First-principles data

compound & symmetry & method & density ρ [g/cm3] & ΔE vs. competing phases [meV/atom] & cohesive energy (E$_{coh}$) [eV/atom] & DOS at the Fermi level [per eV per atom] \\
\hline
ScCu2Zn & P63/mmc & r²SCAN & 6.55 & 6 & 3.60 & 0.61 \\
GaSc$_{6}$Si$_{2}$ & Immm & r²SCAN & 3.56 & 36 & 4.66 & 0.59 \\